DFT results

| Crystal | Symmetry | Case | Functional | Density of states within about 0.4 eV of the Fermi energy [states/eV per atom] |
|---|---|---|---|---|
| Mo2GaC MAX phase | P63/mmc | neutral Mo vacancy, 32-atom cell | PBEsol | 0.535 |
| monoclinic C3Hf2Ti | P2/m | vanadium replacing Ti, site fraction 1/4 | PBE | 0.198 |
| rhombohedral CGe3Si3Sn | R3m | neutral antisite Si on the C sublattice, 32-atom supercell | optB88-vdW | 0.052 |
| trigonal CNb4P3 | P3m1 | S replacing P (site 3 of 6), 16.7% S doping | r2SCAN+D3(BJ)-ATM | 0.460 |
| rhombohedral ordered RuGe0.2Si0.8 | R-3m | - | WC | 0.172 |
| tetragonal Ga4Sr | I4/mmm | Cd replacing Ga (4-fold site), 2.78% Cd doping | optB88-vdW | 0.262 |
| monoclinic ordered W0.25Mo0.75Se0.25Te1.75 | Pm | - | PBE+D3(BJ) | 0.348 |
| trigonal CGe3Si2 | P3m1 | neutral antisite Si on the C sublattice, 24-atom supercell | optB88-vdW | 0.102 |
| rock-salt ZrN | Fm-3m | - | PBE | 0.328 |
| ZrTiN2 | R-3m | W substituting for Ti, 1 in 7 | PBEsol | 0.399 |
| trigonal Cd2SSe2Sn | P3m1 | Ga replacing Cd (next to 6 Se), 25% Ga doping | LDA | 0.204 |
| Nb3As3I2Br | Cm | - | r2SCAN | 0.529 |
| monoclinic NbSi4W | C2/m | neutral antisite Si on the W sublattice, 36-atom supercell | PBEsol | 0.246 |
| fluorite-type cobalt disilicide | - | - | PBEsol | 0.350 |
| NbWSe4 | P-6m2 | neutral W-on-Nb antisite, 24-atom cell | GFN1-xTB (tight binding) | 0.403 |
| rhombohedral C3Hf2NTi2 | R-3m | - | PBEsol | 0.159 |